Ni4InBi [F-43m] by DFT-PBEsol → electronic DOS in a window of about ±0.2 eV centered on the Fermi energy 0.652 states/eV per atom, maximum spin magnetic moment on a single atom 0.025 μB